DFT results

## monoclinic Ga7ScN8 in Cm
r2SCAN results
remark: signs depend on the cell's orientation
piezoelectric modulus e31: -0.01 C m⁻²
piezoelectric modulus e32: 0.08 C m⁻²
piezoelectric modulus e33: -0.06 C m⁻²
piezoelectric modulus e35: -0.29 C m⁻²

## orthorhombic WTaCa2N5 in Cmc21
r2SCAN results
remark: signs depend on the cell's orientation
piezoelectric modulus e15: 0.83 C m⁻²
piezoelectric modulus e24: 0.59 C m⁻²
piezoelectric modulus e31: -0.67 C m⁻²
piezoelectric modulus e32: -0.56 C m⁻²
piezoelectric modulus e33: 0.36 C m⁻²

## Si2BP in I-42d
r2SCAN results
remark: signs depend on the cell's orientation
piezoelectric modulus e14: 0.19 C m⁻²
piezoelectric modulus e36: 0.22 C m⁻²

## monoclinic SnCrLaCaO6 in Pc
r²SCAN+U and HSE06 results
remark: signs depend on the cell's orientation
piezoelectric modulus e31: 0.05 C m⁻²
piezoelectric modulus e32: 0.01 C m⁻²
piezoelectric modulus e33: 0.02 C m⁻²
piezoelectric modulus e35: 0.11 C m⁻²

## wurtzite LiBr
r2SCAN results
remark: signs depend on the cell's orientation
piezoelectric modulus e15: -0.11 C m⁻²
piezoelectric modulus e31: -0.14 C m⁻²
piezoelectric modulus e33: 0.29 C m⁻²

## triclinic Sn4Sr4O11 in P1
r2SCAN results
remark: signs depend on the cell's orientation
piezoelectric modulus e31: 0.29 C m⁻²
piezoelectric modulus e32: -0.16 C m⁻²
piezoelectric modulus e33: 0.55 C m⁻²
piezoelectric modulus e34: 0.07 C m⁻²
piezoelectric modulus e35: 0.06 C m⁻²
piezoelectric modulus e36: -0.68 C m⁻²

## trigonal MoW3Se6S2 in P3m1
r²SCAN+rVV10 and r²SCAN results
remark: signs depend on the cell's orientation
piezoelectric modulus e15: 0.00 C m⁻²
piezoelectric modulus e22: 0.04 C m⁻²
piezoelectric modulus e31: 0.00 C m⁻²
piezoelectric modulus e33: 0.00 C m⁻²

## tetragonal BeMgTe2 in I-42d
r²SCAN+rVV10 and r²SCAN results
remark: signs depend on the cell's orientation
piezoelectric modulus e14: 0.02 C m⁻²
piezoelectric modulus e36: 0.08 C m⁻²

## triclinic SnZnCu2SeS3 in P1
r2SCAN results
remark: signs depend on the cell's orientation
piezoelectric modulus e11: 0.00 C m⁻²
piezoelectric modulus e12: -0.01 C m⁻²
piezoelectric modulus e13: 0.01 C m⁻²
piezoelectric modulus e14: 0.11 C m⁻²
piezoelectric modulus e15: -0.04 C m⁻²
piezoelectric modulus e16: -0.03 C m⁻²

## monoclinic Te2O5 in P21
r2SCAN results
remark: signs depend on the cell's orientation
piezoelectric modulus e14: -0.11 C m⁻²
piezoelectric modulus e16: 0.02 C m⁻²
piezoelectric modulus e21: -0.15 C m⁻²
piezoelectric modulus e22: 0.40 C m⁻²
piezoelectric modulus e23: 1.08 C m⁻²
piezoelectric modulus e25: -0.25 C m⁻²

## melilite-type ZnBa2Ge2OS6
r2SCAN results
remark: signs depend on the cell's orientation
piezoelectric modulus e14: -0.16 C m⁻²
piezoelectric modulus e36: -0.08 C m⁻²

## Be2Ge2As3P in C2
r2SCAN results
remark: signs depend on the cell's orientation
piezoelectric modulus e14: -0.08 C m⁻²
piezoelectric modulus e16: 0.12 C m⁻²
piezoelectric modulus e21: 0.15 C m⁻²
piezoelectric modulus e22: 0.02 C m⁻²
piezoelectric modulus e23: -0.07 C m⁻²
piezoelectric modulus e25: -0.10 C m⁻²